Simulation summary

Zr2SnGeSbTe (P4mm) by r2SCAN meta-GGA → density 7.52 g/cm3, E_hull (compound itself excluded from the hull) 30 meV per atom, cohesive energy 4.59 eV atom⁻¹, total density of states (TDOS) at EF 0.20 per eV per atom